According to rev-vdW-DF2 on r2SCAN+rVV10 geometries, a single Se atom on free-standing monolayer 1H-MoS₂ with O substituting one S in the top layer (remark: r2SCAN+rVV10 missed the one such barrier measured; bonds of the sheet break open; new bonds form within the sheet; the atom probably desorbs more easily than it passes; partly strain, at r2SCAN+rVV10's lattice constant) has an E_b (from above, from the landing site) of 6.84 eV and a penetration barrier from the lower side, relative to the initially adsorbed state of 6.84 eV.

According to r2SCAN+rVV10, single Mg atom on freestanding pristine monolayer GaS (remark: not checked against measurements; the highest hop lies on one face, not in the crossing) has an activation energy for penetration of the sheet from the site where it lands of 1.25 eV.

At the RPBE-D3(0) on r2SCAN+rVV10 geometries level, a lone Cl atom on free-standing monolayer h-BN with a four-atom defect hole consisting of one B site and its three neighbouring sites (remark: r2SCAN+rVV10 missed the one such barrier measured; bonds of the sheet break open; only between two bound sites, not for getting free; leaving the opening costs more; partly strain, at r2SCAN+rVV10's lattice constant) shows a barrier to cross the sheet from the site where it first adsorbs of 1.09 eV.

According to rev-vdW-DF2 on r2SCAN+rVV10 geometries, one Nb atom on free-standing pristine monolayer 1T-HfSe2 (remark: not checked against measurements; may not be converged) has an activation energy for penetration of the sheet from the site where it lands of 1.66 eV.

According to rev-vdW-DF2 on r2SCAN+rVV10 geometries, isolated Cd atom on substrate-free 1H-WSe₂ single layer with two side-by-side through-thickness Se divacancies (remark: not checked against measurements) has an activation energy for penetration of the sheet from the site where it lands of 0.73 eV and a penetration barrier through the sheet from the most stable site of 0.82 eV.

At the r2SCAN+rVV10 level, one Re atom on free-standing monolayer 1H-MoS2 with Re in place of one Mo (remark: not checked against measurements; assumes that the spin changes freely) shows an activation energy for penetration of the sheet from the site where it lands of 3.04 eV.

At the HSE06-D3(BJ) on r2SCAN+rVV10 geometries level, a single H atom on free-standing monolayer 1H-WS₂ with two S vacancies, one per face, as close together as possible (remark: r2SCAN+rVV10 missed the one such barrier measured; only between two bound sites, not for getting free; leaving the opening costs more; partly strain, at r2SCAN+rVV10's lattice constant) shows a barrier to cross the sheet from the site where it first adsorbs of 0.58 eV.

At the rev-vdW-DF2 on r2SCAN+rVV10 geometries level, single Ir atom on suspended single-layer 1T-TiS₂ with one V_S in the top face (remark: not checked against measurements) shows a through-sheet diffusion barrier from above, starting at the landing site of 0.90 eV.